We ran harmonic transition-state theory on RPBE//rev-vdW-DF2 on the reaction Rh(acac)(cod)* → Rh(cyclo[CCH2CH2CHCHCH2CH2CH])(acac)* + H* on Rh(211) precovered with 7.9 O per nm² (1.78 nm² cell, acac: acetylacetonate, cod: 1,5-cyclooctadiene) (remark: the surface itself rearranges; any barrier to entering the layer is left out; may be too fast, as any rise to the separated fragments isn't counted) and found that its log10 of the reactive sticking coefficient at 300 °C, neglecting site blocking by the layer is -22.6.
We ran harmonic transition-state theory on r2SCAN+rVV10//rev-vdW-DF2 on the reaction IrF6* → IrF5* + F* on Ir(111) precovered with 21.3 B per nm² (1.03 nm² cell) (remark: the same calculation in rev-vdW-DF2 missed its lab check on clean surfaces' barriers; the surface itself rearranges; the search may have missed a lower arrangement of the layer; may be too fast, as any rise to the separated fragments isn't counted) and found that its log10 of the reactive sticking coefficient at 300 °C is 0.0.
We ran harmonic transition-state theory on r2SCAN+rVV10//rev-vdW-DF2 on the reaction MoCp2Cl2* → MoCpCl2* + (Cp)* on Mo(110) precovered with 1.7 (Cp) per nm² (1.75 nm² cell) (remark: the same calculation in rev-vdW-DF2 missed its lab check on clean surfaces' barriers; the path may rise further; any barrier to entering the layer is left out; only an estimate, as no saddle converged; may be too fast, as any rise to the separated fragments isn't counted) and found that its log10 of the reactive sticking coefficient at 300 °C, neglecting site blocking by the layer is 0.0.
We ran harmonic transition-state theory on rev-vdW-DF2 on the elementary step MoF₅* → MoF₄* + F* on tetragonal MoSi₂(112) (Si termination) with CH₃ pre-adsorbed at 6.5 per nm² (1.24 nm² cell) (remark: this method missed its lab check on clean surfaces' barriers; the layer has a lower arrangement that the search missed; the saddle has no imaginary mode on a rigid slab; the surface itself rearranges; the layer rearranges into a higher form than its reference, and a lower one may exist; may include a further rebuilding of the surface; may be too fast, as any rise to the separated fragments isn't counted) and found that its log10 of the reactive sticking coefficient at 300 °C, neglecting site blocking by the layer is -1.3.
When the reaction SiH3Cl* → SiH2Cl* + H* on Si-terminated NbSi2(10-12) precovered with 9.1 Cl per nm² (1.53 nm² cell) is calculated with harmonic transition-state theory on RPBE//rev-vdW-DF2 (remark: the layer has a lower arrangement that the search missed; the surface itself rearranges; counts from the reactant's rearranged layer; the top may be too high, as its layer is in a higher form than the reactant's; the search may have missed a lower arrangement of the layer; may include a further rebuilding of the surface; the barrier may be far too high, as the top wasn't joined to the reactant; no saddle, as the path falls straight to the products), the log10 of the reactive sticking coefficient at 300 °C, neglecting site blocking by the layer is -14.8.
When the cleavage reaction N₂H₄(a) → 2 NH₂(a) on the CH₃-covered Ru(0001) facet (5.9 CH₃ per square nanometre) (1.02 nm² cell) is calculated with harmonic transition-state theory on RPBE//rev-vdW-DF2 (remark: any barrier to entering the layer is left out), the log10 of the reactive sticking coefficient at 300 °C, neglecting site blocking by the layer is -4.8.
When the reaction Al(N(CH3)2)3* → Al(N(CH3)2)2* + N(CH3)2* on Al-terminated RuAl(100) precovered with 14.9 Al per nm² (1.61 nm² cell) is calculated with harmonic transition-state theory on r2SCAN+rVV10//rev-vdW-DF2 (remark: the same calculation in rev-vdW-DF2 missed its lab check on clean surfaces' barriers; the layer is metastable; may be too fast, as any rise to the separated fragments isn't counted), the log10 of the reactive sticking coefficient at 300 °C is 0.0.
We ran harmonic transition-state theory on RPBE//rev-vdW-DF2 on the reaction Ni(CH2CHCH2)(Cp)* → Ni(cyclo[CCHCHCHCH])(CH2CHCH2)* + H* on Al/Ni-terminated NiAl(110) precovered with 4.3 C2H5 per nm² (0.94 nm² cell) (remark: the layer rearranges into a higher form than its reference, and a lower one may exist; may be too fast, as any rise to the separated fragments isn't counted) and found that its log10 of the reactive sticking coefficient at 300 °C, neglecting site blocking by the layer is -31.3.
When SiHCl₃(ads) → SiHCl₂(ads) + Cl(ads) on Si-terminated TaSi₂(101̄2), CH₃-precovered at 7.9 nm⁻² (1.53 nm² cell) is calculated with harmonic transition-state theory on rev-vdW-DF2 (remark: this method missed its lab check on clean surfaces' barriers; the layer has a lower arrangement that the search missed; the barrier may be too high, as the path starts above the reactants' lowest state; the surface itself rearranges; the layer rearranges into a higher form than its reference, and a lower one may exist; the barrier may be too low, as DFT didn't follow the whole path), the log10 of the reactive sticking coefficient at 300 °C, neglecting site blocking by the layer is -16.1.